Calculations on InGa$_{2}$Al$_{2}$P$_{5}$ (C222) with GFN1-xTB (tight binding) yield an E − E(I$\bar{4}$m2 ordering) of -37.72 meV atom⁻¹.

With optB88-vdW, we obtain for Sc4SiPS2 (Cccm) (remark: doubtful: it includes the strain energy of another functional's geometry) an E − E(I$\bar{4}$m2 ordering) of 1.808 meV atom⁻¹.

Calculations on Sn3GeSi2 (C222) with HSEsol (remark: doubtful: it includes the strain energy of another functional's geometry) yield an E − E(I$\bar{4}$m2 ordering) of -0.084 meV atom⁻¹.

With BLYP, we obtain for RbNaCdTe$_{2}$ (Cm) (remark: doubtful: it includes the strain energy of another functional's geometry) an E − E(I$\bar{4}$m2 ordering) of 14.63 meV atom⁻¹.

With SCAN, we obtain for CaCoNiSi$_{2}$ (Imma) (remark: doubtful: it includes the strain energy of another functional's geometry) an E − E(I$\bar{4}$m2 ordering) of -12.16 meV atom⁻¹.

With LDA, we obtain for BaFeCoP$_{2}$ (C2) (remark: doubtful: it includes the strain energy of another functional's geometry) an E − E(I$\bar{4}$m2 ordering) of 4.458 meV atom⁻¹.

Calculations on Pb$_{4}$SSe$_{2}$Te (Cccm) with LDA yield an E − E(I$\bar{4}$m2 ordering) of -10.63 meV atom⁻¹.

With optB88-vdW, we obtain for LaPdPtGe$_{2}$ (C2) (remark: doubtful: it includes the strain energy of another functional's geometry) an E − E(I$\bar{4}$m2 ordering) of -2.424 meV atom⁻¹.